DFT results

- Pb11In6SnTe12I6 (Cm): r2SCAN+rVV10 bulk modulus B0 24 GPa
- IrAg12Au7Zn8 (R3m): r2SCAN bulk modulus B0 118 GPa
- ordered CoGa0.5Al0.5 (Fm-3m): r2SCAN+rVV10 bulk modulus B0 183 GPa
- MgVO2 (I4_1/amd): r2SCAN+U bulk modulus B0 177 GPa
- Ti5C3O2 (C2/m): r2SCAN bulk modulus B0 253 GPa
- CaGa2Te4 (Cccm): r2SCAN+rVV10 bulk modulus B0 31 GPa
- ZrZn11 (I4_1/amd): r2SCAN bulk modulus B0 107 GPa
- Ca3CdO4 (P-3m1): r2SCAN+rVV10 bulk modulus B0 128 GPa